Simulation summary

Task: estimate the r²SCAN result for the (001) surface of monoclinic NaGaAs in C2/m (21.3 Å film).
Answer: EA 2.31 eV

Task: estimate the HSEsol result for the (001) surface of tetragonal AuInTe2 in I-42m (20.7 Å film) (remark: doubtful: the cell may not be fully relaxed).
Answer: EA 4.16 eV

Q: What does r²SCAN give for the (100) surface of tetragonal Pb4SnTe5 in I4/mmm (9.1 Å film)?
A: The EA is 3.77 eV.

Task: estimate the r²SCAN result for the (010) surface of monoclinic BaPbHgO2Br2 in Cm (4.1 Å film).
Answer: EA 2.55 eV

Q: What does MS2 give for the (010) surface of monoclinic Pb2HgO2Cl2 in C2/m (9.7 Å film)?
A: The EA is 3.11 eV.

Task: estimate the vdW-DF result for a 2D slab of orthorhombic SnO (tin(II) oxide) in Pca21 (1 layer).
Answer: EA 2.31 eV
Measurements on SnO (P4/nmm) find an electron affinity of 3.8 eV (printed film about 4 nm thick, UPS).

Task: estimate the HISS result for a thin film exposing the (101) face of PtTe (about 14 Å thick, with Se for the outermost Te).
Answer: EA 4.70 eV

Q: What does LDA give for the (110) surface of CdGaNO in Pca21 (8.9 Å film)?
A: The EA is 4.95 eV.

Task: estimate the SCAN result for the (110) surface of SbPS4 in C2221 (10.9 Å film) (remark: doubtful: the cells may differ in a second way, such as a distortion that only some of them made, so their differences needn't come from the stated change).
Answer: EA 4.04 eV

Task: estimate the r²SCAN result for the (001) surface of tetragonal Cu4ZrS4 in I-42m (16.0 Å film).
Answer: EA 4.52 eV

Q: What does LDA give for the (100) surface of orthorhombic LiO3 (lithium ozonide) in Imm2 (5.4 Å film)?
A: The EA is 5.03 eV.

Q: What does HSE12 give for the (001) surface of BaTeSe2 in C2/c (7.2 Å film)?
A: The EA is 3.84 eV.

Q: What does r²SCAN give for the (010) surface of double perovskite Ca2FeOsO6 (11.0 Å film) (remark: doubtful: the run may have ended in a false, metastable or unconverged electronic or spin state)?
A: The EA is 4.69 eV.

Q: What does HSE12 give for the (100) surface of tetragonal SrInAlTe4 in P4/nbm (8.2 Å film)?
A: The EA is 3.74 eV.

Q: What does r²SCAN give for the (11-20) surface of rhombohedral Cd2Zn2S3Te in R3m (4.0 Å film)?
A: The EA is 3.31 eV.

Task: estimate the HSEsol result for the (010) surface of Sc2Te3 in C2/m (18.2 Å film).
Answer: EA 4.35 eV